Q: What does spin-polarized r2SCAN+rVV10 on geometries relaxed without spin give for a polar Pca2_1 Hf0.5Zr0.5O2(001) slab between the (110) faces of two molybdenum electrodes shorted together (8 cation planes thick, ordered alloy, bcc Mo strained to fit the film, abrupt single-domain model, polarization counted from cubic fluorite, with V in place of all the outermost cations and 1/2 O added for each outermost cation at its top interface, at the top electrode) (remark: the same calculation in r2SCAN+rVV10 missed its lab check; sensitive to spin; includes any change in the interface's bonding)?
A: The ferroelectric modulation of the electron barrier height (polarisation away from minus towards the electrode) is -0.05 eV.

Task: estimate the spin-polarized r2SCAN+rVV10 on geometries relaxed without spin result for a shorted metal-ferroelectric-metal structure of Pca2_1 Hf0.5Zr0.5O2(001) with Ti-terminated TiN(111) as top and bottom electrodes (8 cation planes thick, ordered alloy, rock-salt TiN strained to fit the film, abrupt single-domain model, polarization counted from cubic fluorite, with 1/2 O removed and 1/2 F added for each outermost cation at its top interface, at the top electrode) (remark: the same calculation in r2SCAN+rVV10 missed its lab check; includes any change in the interface's bonding).
Answer: ferroelectric modulation of the electron barrier height (polarisation away from minus towards the electrode) 0.16 eV